{"compound": "NbS2", "space_group": "P63/mmc", "system": "on the lattice of NbSe2", "method": "SCAN+rVV10", "calculated bandgap [eV]": 0.00, "expt.": "unstrained NbS2 (phase not stated): band gap 0 eV (a metal, no gap)"}
{"compound": "C3Sr2", "space_group": "Pnnm", "method": "r²SCAN", "lowest zone-center optical phonon frequency (negative if imaginary) [cm^-1]": 33.99, "average ε∞": 5.664, "static refractive index n(0) averaged over directions": 2.380}
{"compound": "Ag2O6SnTe", "space_group": "R3", "method": "MACE-MPA-0 (machine-learned potential)", "mean atomic volume [Å³ per atom]": 14.5}
{"compound": "AlIn2O2Se2", "space_group": "C2/m", "method": "r²SCAN", "remark": "without LO-TO splitting", "ω_max(Γ) [cm^-1]": 599}
{"compound": "As5In4Sb", "space_group": "Imm2", "system": "in the In4GaAs5 lattice", "method": "r²SCAN", "remark": "doubtful: the gap is so narrow that the bands may be crossed or inverted", "calculated direct gap Eg,dir [eV]": 0.474}
{"compound": "Ta2Nb7", "space_group": "C2/m", "method": "r²SCAN", "average distance d_avg from Ta to the 8 nearest atoms [Å]": 2.871}
{"compound": "C2LiLuO6", "space_group": "R-3", "method": "PBEsol", "second-order elastic constant C13 [GPa]": 28.17, "second-order elastic constant C33 [GPa]": 87.54, "second-order elastic constant C44 [GPa]": 24.74, "Poisson's ratio (Voigt–Reuss–Hill average)": 0.270, "longitudinal wave velocity of the polycrystalline aggregate [km/s]": 4.650, "aggregate shear-wave velocity VS [km/s]": 2.609}
{"compound": "Rb2HfBr6", "space_group": "Fm-3m", "method": "r²SCAN", "remark": "doubtful", "effective mass of electrons [m0]": 1.43}
{"compound": "Lu2Ti2O7", "space_group": "C2/m", "system": "-1.5% uniaxial strain along [001]", "method": "r2SCAN+SOC", "E_strain [meV/atom]": 1.280, "uniaxial stress (tension positive) [GPa]": -1.902}
{"compound": "F4FeLi", "space_group": "I-4", "method": "HISS", "bulk modulus B0 [GPa]": 7}
{"compound": "RbKNa2MgZn3P4", "space_group": "Cm", "method": "PBEsol", "remark": "doubtful", "static εr": 15.5}
{"compound": "AgCr4NiTe8", "space_group": "F-43m", "method": "PET-OMat-S (machine-learned potential)", "bulk modulus B0 [GPa]": 52}
{"compound": "AlCuInLiTe4", "space_group": "I-4", "system": "under uniaxial strain of +3% in the [110] direction, other dimensions fixed", "method": "r²SCAN", "lowest zone-center optical phonon frequency (negative if imaginary) [cm^-1]": 52.51, "average ε∞": 7.763, "static refractive index n(0) averaged over directions": 2.786}
{"compound": "O6Sr2TiZr", "space_group": "C2/m", "system": "-1.6% biaxial strain parallel to (001)", "method": "rMS-RPBEl", "E_strain [meV/atom]": 6.709, "mean in-plane stress σ∥ (positive = tensile) [GPa]": -4.820}
{"compound": "SiZn2", "space_group": "Fm-3m", "system": "+2% biaxial strain parallel to (001)", "method": "HSE12s", "lowest zone-center optical phonon frequency (negative if imaginary) [cm^-1]": 128.3}
{"compound": "Na3SbTe3", "space_group": "R3m", "method": "GW (G0W0@r2SCAN)", "calculated bandgap [eV]": 1.42}